DFT results

Q: What does r2SCAN give for the (11-20) surface of Ru5Rh in P-6m2 (6.7 Å film)?
A: The avg. NN distance r_NN is 2.545 Å, the slab thickness between the outermost nuclei is 5.221 Å and the smallest interatomic separation is 2.487 Å.

Q: What does MACE-MPA-0 (machine-learned potential) give for HfTi4N5 in I4/mmm?
A: The C44 is 121.1 GPa, the VRH Poisson's ratio is 0.248, the v_L (polycrystal) is 7.873 km s⁻¹, the speed of sound (shear waves, polycrystal) is 4.558 km s⁻¹ and the θ_D from elastic constants is 696.6 K.

Q: What does HSE06 give for tetragonal TaVMo(100) surface in P4/nmm (6.2 Å thick film)?
A: The calculated band gap is 0.00 eV.

Task: estimate the r2SCAN result for manganese on the chromium site in rhombohedral CrTi3TaC5 in R3m (1 of 4 replaced).
Answer: max. atomic spin moment m_s 2.658 μB